Formula & System & Method & Remark & Bader charge q of the gallium atom [e] & Total net charge on the ligands (Bader) [e] & Outward shift of the Ga atom [angstrom] & Shortest Ga–surface bond length [angstrom] & Number of bonds still linking the Ga atom to the surface \\
\hline
bare beta-Ga$_2$O$_3$(010) & top Ga atom (originally bonded to 3 O) carrying 3 OCH3 (the surface has 3 H on its O atoms), periodic surface cell, 1.37 nm² in area & r2SCAN+rVV10 & the surface is metastable, as it has a lower form & 2.00 & -2.02 & 0.57 & 1.86 & 2 \\